With DFT-r2SCAN, we obtain for an excess oxygen atom in a-Pd80Si20 (averaged over supercells, no ZPE correction) (remark: not checked against measurements; a learned potential made the glass) an energy of solution per solute atom at the most favorable site with respect to gas-phase triplet O2 of -0.82 eV.
Calculations on Cu on Ga's site in zinc-blende GaP [F-43m] (charge 0, spin 1, about C3v symmetry, nucleus: Ga with 4 P at 2.34 to 2.37 Å, 3.8 Å from the atom with the most spin, mean of 3 alike) with DFT-HSE06 (remark: sensitive to the k-mesh; rough, as it's sensitive to the k-mesh; the isotropic part lacks core polarization) yield a smallest-magnitude principal value of the ⁶⁹Ga hyperfine tensor of 0.24 MHz, an intermediate-magnitude principal value of the ⁶⁹Ga hyperfine tensor of 0.48 MHz and a ⁶⁹Ga A-tensor eigenvalue of largest magnitude of 8.26 MHz.
Calculations on the band of the bend of OH bonded to two Al (the 3rd highest in wavenumber of 4 such; one mode per cell) at the reacting site after the step O-H* + MoF6 → O-MoF5* + HF on hydroxylated alpha-Al2O3 (0001) carrying 15.3 × 10¹⁴ bridging OH/cm² (computational cell 1.4 nm² in area) with DFT-PBEsol (remark: such values missed their lab check in r2SCAN+rVV10; the product may have lower forms) yield a harmonic vibrational frequency of 786 1/cm.
With HSE06 ΔSCF on r2SCAN+rVV10 geometries, we obtain for a Si atom (in C3H9Si; bonded to 3 C, and to O of the surface) of reacted SiMe3Cl (split into C3H10OSi (with OH from the slab, with no bond to the surface) and Cl (on Ga)) on GaN(0001) with its top Ga layer fully capped by OH and H2O in a 3:1 ratio (surface coverage 0.95 nm⁻²) (remark: its lab check passed, but had no case like this; the slab has an unscreened polarization field; the surface is metastable, as it has a lower form; the slab's own field lowers the top's lines by roughly 0.2 eV against the substrate's; other products may be lower) a BE(Si 2p3/2) relative to E_vac of the surface prior to adsorption (single-line experimental calibration) of 105.85 eV.
Calculations on substitutional Cl on the O site in the Mo(110)/m-HfO2(010)/Mo(110) metal–insulator–metal stack (3-fold Hf-coordinated site in m-HfO2, 9.9 Å from the electrode's outermost plane at interface 1, 9.4×10¹³ cm⁻²) with DFT-r2SCAN (remark: one site in one model; not checked against measurements) yield a formation energy at the metal gate Fermi level, chemical potentials from Cl2 and O2 molecules of 5.20 eV.
Calculations on an O atom (bonded to 2 In and 1 Ga; 3.04 Å from the defect) at an O vacancy holding two H (charge 0; as two H on metals; the missing O was bonded to 2 In and 1 Ga; nearest metals Ga at 2.0 Å, In at 2.0 Å, In at 2.2 Å, Ga at 3.2 Å and Ga at 3.4 Å) in In-Ga-Zn oxide (amorphous, 3:2:1 metal atomic ratio) with HSE06 on r2SCAN geometries (remark: such values missed their lab check; a learned potential made the glass) yield a NQCC C_Q for ¹⁷O of 4.76 MHz.
With DFT-HSE06, we obtain for As_{i} in hafnon (HfSiO4) (in the lowest-lying minimum on its diffusion path) (remark: a rival form or path lies close; not checked against measurements) a relaxation volume in charge state +3 with the Fermi level at the valence band maximum of 17.7 Å3 and a relaxation volume ΔV_rel of the +3 charge state, Fermi energy at the conduction band edge of 29.5 Å3.
Calculations on P_{Al} in B3 AlSb (net charge +1, 1 unpaired e⁻, 1E20 defects/cc, free-carrier scattering omitted) with PBEsol (partly with r2SCAN force constants) + T-matrix and Boltzmann transport (remark: the same calculation in r2SCAN missed its lab check on dopants that give free carriers; the defect's scattering is probably a little low; leaves out scattering by the defect's spin or reorientation; from a small supercell, whose images affect the defect strongly) yield a phonon heat conductivity at a temperature of 200 K of 30.8 W m⁻¹ K⁻¹, a phonon heat conductivity at a temperature of 400 K of 17.4 W m⁻¹ K⁻¹ and a phonon heat conductivity at a temperature of 600 K of 12.0 W m⁻¹ K⁻¹.
Calculations on a C atom (bonded to 3 H and N; one of 3 alike) of intact adsorbed AlH3(NMe3) on bare Mo(110) (coverage 0.89 per nm²) with PBEsol ΔSCF on r2SCAN+rVV10 geometries (remark: its lab check passed, but had no case like this; at best metastable, as a reacted form is lower; the hole is probably overscreened in this small cell; a charge-transfer final state, so the main line may lie higher) yield a BE(C 1s) relative to the Fermi edge with single-line experimental calibration of 287.39 eV.
With r2SCAN on r2SCAN+rVV10 geometries, we obtain for the reaction Ga-O + NH3 → Ga-NH2 + H-O of one molecule with one Ga-O bond in amorphous Ga2O3 (at one 2.01 Å bond picked as typical, with the attacked Ga bonded to 6 O, and the leaving O to 3 Ga at angles of 112° and 136° to the bond) (remark: the same calculation in r2SCAN+rVV10 missed its lab check on reaction energies; a learned potential made the glass; other bonds change too; the search is unsure in glasses with a metal; includes a lasting rearrangement of the glass) an E(product) − E(empty glass) − E(free molecule) of 1.89 eV.
Calculations on the reaction N2* → 2 N* on Si-terminated NbSi2(10-12) precovered with 5.9 N per nm² (slab area 1.53 × 10⁻¹⁴ cm² per cell) with RPBE//rev-vdW-DF2 (remark: the surface itself rearranges; counts from the reactant's rearranged layer) yield an apparent activation energy relative to the gas-phase reactant of 1.47 eV and a coverage-induced shift of the transition-state energy from its clean-surface value, both relative to the gas phase of 0.47 eV.
With r2SCAN+rVV10, we obtain for the reaction W(CO)* → W(CO)(g) at the added W atom (originally bonded to 4 W) on adatom-bearing W(110) (periodic surface cell, 1.77 nm² in area) (remark: not checked against measurements; a state may be metastable) a desorption energy (E_des) of the etch product of 8.24 eV.
With rev-vdW-DF2, we obtain for HCOOH/Ru(0001) with 2.5 acac nm⁻² preadsorbed (1.59 nm² cell, acac: acetylacetonate) (remark: this method missed its lab check on clean surfaces; the clean surface's cell may differ in width) an adsorption energy relative to that on the clean surface (positive = destabilized) of 0.15 eV.
With TASK, we obtain for a Si monovacancy near the SiO2/Si(001) interface (model 3) (0.5 Å deep on the Si side of interface 1, 4 Si bonds at the site) (remark: one site in one model; one charge is only metastable; includes a wider rearrangement of the stack; the same calculation in HSE06 missed its lab check) an E_t − E_v (0/-1), Si of 1.91 eV.
Calculations on the aqueous conversion of [Cu(C2H6O2)(H2O)2]⁺ (distorted T-shaped, singlet, ligand bound by 1 alcohol OH, protonated at alcohol O and coordinated alcohol O) to [Cu(C2H6O2)(H2O)]⁺ (T-shaped, singlet, ligand bound by 2 alcohol OH, protonated at coordinated alcohol O ×2) (balanced by liquid water; ligand, in any protonation state: ethylene glycol) with ωB97M-V/SMD//B3LYP-D4 with no outer waters (remark: not checked against measurements) yield a standard-state Gibbs free energy change (25 °C) of -7.0 kJ mol⁻¹.
Calculations on O_{Sb} in zinc-blende GaSb [F-43m, #216] (charge +1, C3v symmetry, local vibrational mode: the highest of 3, 2-fold degenerate) with DFT-r2SCAN yield a ν_harm(¹⁸O) − ν_harm(¹⁶O) for isotopic substitution of the defect O of -19.6 1/cm.
With DFT-PBEsol, we obtain for the band of the Si-N stretch of NH bonded to Hf and Si (one mode per cell) at the reacting site after the step N-H* + Hf(NEtMe)4 → N-Hf(NEtMe)3* + HNEtMe on α-cristobalite SiO2(101) surface with 4.9 NH2/nm² (computational cell 1.6 nm² in area) (remark: not checked against measurements; one of several forms of this termination; the product may have lower forms; rough, from few k-points) an IR intensity per cell summed over both in-plane directions of 89 km/mol.
With PBEsol on r2SCAN geometries, we obtain for Co migration by the interstitial mechanism in W2N [I41/amd] (remark: not checked against measurements; the host's order may not be its lowest; a lower, disordered structure isn't counted) a migration energy for three-dimensional diffusion of 2.18 eV and a dissolution energy of Co at the rate-limiting saddle point (reference: bulk cobalt) of 5.22 eV.
With DFT-r2SCAN, we obtain for InSb (F-43m) with Hg on 3.12% of the In sites (4.5×10²⁰ cm⁻³) (periodic array of neutral dopants, at the undoped r2SCAN+rVV10 lattice, no spin-orbit coupling) (remark: not checked against measurements) a number of delocalised holes introduced per dopant of 1.
Calculations on the reaction Ta((CH3)3CN)(HN(CH3)2)(N(CH3)2)N* → Ta((CH3)3CN)(N(CH3)2)N* + HN(CH3)2* on N-terminated ε-TaN(10-11) with rev-vdW-DF2 yield a Ta-N bond length in the transition state (breaking bond) of 3.95 angstrom, an abs(ν_imag) at the TS, rigid slab of 106 1/cm, a net Bader charge of the adsorbate at the transition state of -0.68 e and a zero-point vibrational energy correction to the forward reaction barrier of -0.09 eV.
With r2SCAN+rVV10//rev-vdW-DF2, we obtain for Ir(acac)(CO)2 on the Zn-precovered Ir(111) slab, 15.5 Zn nm⁻² (1.61 nm² cell, acac: acetylacetonate) (remark: the same calculation in rev-vdW-DF2 missed its lab check on clean surfaces; it binds differently on the clean surface) an adsorption energy relative to that on the clean surface (positive = destabilized) of 2.42 eV.
Calculations on Sn_{Al} in tetragonal ordered AlSb0.5As0.5 [P-4m2, #115] (ordered phase of the alloy) with DFT-HSE06 (remark: this method missed its lab check) yield a q_max (stable charge states) of 1 e and a minimum stable charge q_min of 0.00 e.
With r2SCAN-D4/SMD//B3LYP-D4, we obtain for the aqueous cleavage of the Si-C bond of SiF3-CH2CH2SiH3 (a cluster model of SiC or SiCO) by acid hydrolysis with H3O⁺ (3 further explicit waters, etchant at 1 mol/L, associative path) (remark: this method missed its lab check; the change with temperature is unreliable; probably too high, as the hydronium must stay beside the bond) a per-bond log10 TST rate (rate in s⁻¹) for 1 M etchant at T = 80 °C of -12.8 and a per-bond log10 TST rate (rate in s⁻¹) for 1 M etchant at T = 160 °C of -10.1.
With r2SCAN+rVV10, we obtain for the reaction Si-H* + SiCl4 → Si-SiCl3* + HCl (ligand exchange on a hydrogen-ended surface) on Si0.5Ge0.5(100)-(2×1), with one H on each dimer atom (1.22 nm² cell) (remark: one random arrangement of the alloy) a bond distance of the new Si-Si bond in the product state of 2.32 angstrom.